compound; space group; theory; electron effective mass m* [mₑ]
AuRbCsP; Ama2; MS-B86bl; 0.48